Simulation summary

Crystal & Space group & Case & Method & Remark & A(¹¹⁵In) principal value (smallest in magnitude) [MHz] & Intermediate-magnitude principal value of the ¹¹⁵In hyperfine tensor [MHz] & Largest-magnitude principal component of the indium-115 hyperfine interaction [MHz] \\
\hline
zinc-blende InP & F$\bar{4}$3m & O$_{\mathrm{P}}$–V$_{\mathrm{In}}$, charge -1, spin 1/2, about Cs symmetry, nucleus: In with 4 P at 2.53 to 2.60 Å, 6.36 Å from the atom with the most spin, mean of 2 alike & DFT-HSE06 & the isotropic part lacks core polarization & 30.1 & 30.6 & 41.9 \\
bixbyite In2O3 & Ia-3 & F on O's site next to Zn on In's site, charge +1, spin 1/2, on the In site with 6 O at a mean 2.19 Å, about C1 symmetry, nucleus: In with 6 O at 2.17 to 2.22 Å, 2.22 Å from the atom with the most spin & DFT-HSE06 & the isotropic part lacks core polarization & -73.2 & -74.3 & -75.4 \\